DFT results

At the rigid-ion Morse (force field) level, a (001)-oriented α-PbO2-type germanium dioxide surface (7.2 Å slab) shows a surface energy of 2.03 J/m².
According to PBEsol, a (110)-oriented Au3CuIn2 surface (P4mm) (7.5 Å slab) has a surface energy of 0.61 J/m².